Compound	Space group	Case	Method	Remark	Result
Sc2CS	No. 160	-1% equibiaxial strain in (0001)	DFT-PBEsol	-	lowest q = 0 optical phonon frequency ν_opt (minus sign if imaginary) 217.3 cm⁻¹
ZnSbI	No. 63	-	rVV10	-	VRH shear modulus G 11.86 GPa; Hill-averaged Young's modulus 30.41 GPa; ν (Hill average) 0.282
MgCdSn2P4	No. 82	-	DFT-PBEsol	-	CBM effective mass 0.09 m_e
Ba3SSe2	No. 71	-	PET-OMAD-S (machine-learned potential)	-	lowest q = 0 optical phonon frequency ν_opt (minus sign if imaginary) 65.58 cm⁻¹
KGeSb	P63mc	-	DFT-HSE06	-	CBM effective mass 0.08 m_e
Pd3Rh	Pm-3m	on the lattice of Pd3Ag	r2SCAN+D3(BJ)-ATM	doubtful	mean carrier speed at the Fermi energy 2.543 10⁵ m/s
Ba3FeNb2O9	No. 164	-	AM05+SOC	-	net spin moment 0.07 Bohr magnetons per atom
InHgF3	No. 221	-	DFT-PBEsol	-	lowest q = 0 optical phonon frequency ν_opt (minus sign if imaginary) -109.6 cm⁻¹; orientationally averaged electronic relative permittivity ε_r,∞ 4.204; long-wavelength refractive index n_∞ averaged over polarisation directions 2.050; Δn (n_e − n_o) 0.000